At the r²SCAN+SOC level, the (10-10) Ag3 Mg3 Pd2 surface (space group No. 189) (12.6 Å slab) (remark: doubtful: it includes the strain energy of another functional's geometry) shows a surface energy of 1.26 J/m2.

At the HSE06 level, the (100) Sb4 Sc5 Se1 surface (space group No. 71) (8.1 Å slab) (remark: doubtful: it includes the strain energy of another functional's geometry) shows a surface energy of 1.05 J/m2.